Calculated properties

TiNb4Mo3 (Im-3m), (110) surface by the study of adsorption in HSE06 (starting from r2SCAN's structures) → CO adsorption energy (HSE06) -2.84 eV
ZrAl2Ge (I4/mmm), (110) surface by GGA-PBEsol → work function φ 4.09 eV
alpha-sodium metavanadate by r2SCAN+rVV10 → mass density 3.01 g/cm3, E_compound − E_competing phases -38 meV atom⁻¹, cohesion energy 5.44 eV atom⁻¹; vs experimental value: density = 2.91 g/cm³ (α, monoclinic, single crystal, directly measured)
Er2InTe (R-3m) by r²SCAN (remark: 4f moments left out) → net spin moment 0.00 μ_B/atom
YMnW2O8 (Pc) by r2SCAN+U → mass density 7.30 g/cm3, E_compound − E_competing phases 29 meV atom⁻¹
Al2SbP (I-42d) by HSE → calculated band-gap energy 1.80 eV
ilmenite-type CuVO3 (R-3) by r2SCAN+U → elongation of the equilibrium crystal habit 1, flatness of the equilibrium crystal shape 1.49, Wulff area ratio A_{hkl}/A_total for the dominant form 37 %, mean surface energy of the equilibrium morphology 0.58 J m⁻², formation energy of a 5 nm nanoparticle -1.748 eV atom⁻¹, equilibrium crystal shape (ECS) sphericity Ψ 0.91
tetragonal CuMnZr4(100) slab (I422, no. 97), slab: large by RPBE → Ead of O using RPBE -2.937 eV
MgHf5N6 (C2/m), dilute Sn solute by r²SCAN → Sn solution enthalpy 4.34 eV, ΔH_sol(Sn) at saturation 4.34 eV, ΔV per Sn atom 2.5 Å3
orthorhombic LaGaO3 (Pnma), (100) surface by r2SCAN+rVV10 → surface energy 1.57 J m⁻²
monoclinic Sn2Ag3Te4(22-1) slab (C2/c, no. 15) by r2SCAN+rVV10 → work function φ 4.71 eV
rhombohedral Co3Y2Si (R-3m, no. 166), ISPIN = 1 by r²SCAN → V/N 15.0 Å3/atom
orthorhombic Al5Cu2Ca (Immm, no. 71) by r²SCAN → heat of formation -0.32 eV atom⁻¹
monoclinic Ni3Ca2O8 (C2/m, no. 12), face: (1 0 0) by r2SCAN+U → mean surface energy of the equilibrium morphology 1.23 J m⁻², Wulff area ratio A_{hkl}/A_total for the dominant form 37 %, flatness of the equilibrium crystal shape 1.19, elongation of the equilibrium crystal habit 1.135, equilibrium crystal shape (ECS) sphericity Ψ 0.92, formation energy of a 5 nm nanoparticle -1.480 eV atom⁻¹
PbW17Se36 (P-6m2) by r2SCAN+rVV10 → mass density 9.00 g/cm3, E_compound − E_competing phases 85 meV atom⁻¹, cohesion energy 5.02 eV atom⁻¹
rhombohedral Na2ICl(10-11) slab (R-3m, no. 166) by r2SCAN+rVV10 → surface energy 0.31 J m⁻²